BiCuCaBaO5 in P4mm, neutral calcium vacancy, 36-atom cell, μi = μi(pure element) / hybrid DFT (HSE06) (remark: doubtful: it includes the strain energy of another functional's geometry) / defect formation energy: 6.7 eV
In2Ag5Au in Pbam, neutral indium vacancy, 32-atom cell, μi = μi(pure element) / DFT (r2SCAN) / defect formation energy: 0.9 eV
ordered Sc0.4Ga0.2Al0.4N in Imm2, neutral interstitial gallium, 50-atom cell, μi = μi(pure element) / hybrid DFT (HSE06) (remark: doubtful: it includes the strain energy of another functional's geometry) / defect formation energy: 6.8 eV
In3PtTi12 in P4/mmm, neutral indium vacancy (site 2 of 2), 32-atom cell, μi = μi(pure element) / DFT (LDA) (remark: doubtful: it includes the strain energy of another functional's geometry) / defect formation energy: 4.0 eV
ordered NbAs0.25P0.75 in Pc, neutral arsenic vacancy, 32-atom cell, μi = μi(pure element) / hybrid DFT (HSE06) (remark: doubtful: it includes the strain energy of another functional's geometry) / defect formation energy: 4.2 eV
AlIn5As3Sb3 in Amm2, neutral indium vacancy (5-fold site), 24-atom cell, μi = μi(pure element) / mBEEF (remark: doubtful: it includes the strain energy of another functional's geometry) / defect formation energy: 0.4 eV
Y4ScP5 in I4/m, neutral Li interstitial, 30-atom cell, from the pure elements / vdW-DF2 (remark: doubtful: it includes the strain energy of another functional's geometry) / defect formation energy: 0.8 eV
La5Sb3Br in P6_3/mcm, neutral antisite bromine on the antimony sublattice, 36-atom cell, μi = μi(pure element) / SevenNet-0 (machine-learned potential) / defect formation energy: 0.2 eV
CrLa3BeS7 in P6_3, neutral sulfur vacancy (site 3 of 3), 24-atom cell, μi = μi(pure element) / r2SCAN+rVV10 (remark: not the ground state) / defect formation energy: 3.1 eV
Ni7Co in Fm-3m, neutral boron interstitial, 32-atom simulation cell, Ni-rich chemical potentials / GAM (remark: doubtful: it includes the strain energy of another functional's geometry) / defect formation energy: 1.2 eV
Pb6SSe3Te2 in P4mm, neutral antisite selenium on the tellurium sublattice (site 1 of 2), 24-atom cell, μi = μi(pure element) / r2SCAN+rVV10 / defect formation energy: -0.4 eV
Ru3MoTi4 in P4/mmm, neutral antisite ruthenium on the titanium sublattice (next to 4 Mo and 4 Ru), 32-atom cell, μi = μi(pure element) / DFT-PBEsol / defect formation energy: 0.8 eV
Au3Ag4Sn2 in C2/m, neutral Au vacancy (next to 8 Ag and 4 Sn), 36-atom cell, from the pure elements / PET-OMAD-S (machine-learned potential) / defect formation energy: 0.6 eV
Ti4P3 in I-43d, neutral interstitial titanium, 28-atom simulation cell, P-rich chemical potentials / rVV10 / defect formation energy: 5.9 eV
ZnIr2Hf in Fm-3m, neutral zinc vacancy, 32-atom cell, μi = μi(pure element) / DFT-PBEsol / defect formation energy: 2.5 eV
Cr3HfGe2 in P6_3/mmc, neutral chromium vacancy (7-fold site), 36-atom cell, μi = μi(pure element) / DFT (r2SCAN) (remark: doubtful) / defect formation energy: -0.1 eV
Al3P2Sb in Imm2, neutral antisite antimony on the phosphorus sublattice, 54-atom cell, μi = μi(pure element) / hybrid DFT (HSE06) (remark: doubtful: it includes the strain energy of another functional's geometry) / defect formation energy: 1.2 eV
Al3Zn4 in P6_3/m, neutral zinc vacancy (next to 3 Al and 9 Zn), 28-atom simulation cell, Al-rich chemical potentials / PET-MAD-S 1.6 (machine-learned potential) / defect formation energy: 0.3 eV
ordered NaNbSe1.5S0.5 in P3m1, neutral sulfur vacancy, 32-atom cell, μi = μi(pure element) / rev-vdW-DF2 (remark: doubtful: it includes the strain energy of another functional's geometry) / defect formation energy: 4.3 eV
Bi2SnY4 in I-42d, neutral carbon interstitial, 28-atom cell, μi = μi(pure element) / DFT (r2SCAN) / defect formation energy: 0.9 eV
AgScSrSeTe2 in Cmcm, neutral oxygen interstitial, 36-atom cell, μi = μi(pure element) / DFT (r2SCAN) / defect formation energy: -1.8 eV
Al9Y2Sr in R-3m, neutral aluminum vacancy (site 1 of 3), 48-atom cell, μi = μi(pure element) / DFT (LDA) (remark: doubtful: it includes the strain energy of another functional's geometry) / defect formation energy: 1.5 eV
Pb8Se3Te5 in P-4m2, neutral Se vacancy (site 1 of 2), 32-atom cell, from the pure elements / rVV10 (remark: doubtful: it includes the strain energy of another functional's geometry) / defect formation energy: 2.4 eV
RbCaCl3 in R3c, neutral Rb vacancy, 30-atom cell, from the pure elements / PET-OMat-S (machine-learned potential) / defect formation energy: 4.3 eV